First-principles data

1. hcp elemental magnesium (P6_3/mmc), substitutional Si, 4.17% Si substitution: PBEsol mean density of states in a window of roughly ±0.4 eV centred on E_F 0.399 states/eV per atom
2. Ga6AsN5 (P31m), Pb on the Ga site (site 2 of 3), site fraction 1/18: PBE a-axis lattice constant 5.867 Å, lattice constant c 5.541 Å, average bond length at the dopant site (4 nearest neighbors) 2.337 Å, relative change in volume per atom 3.276 %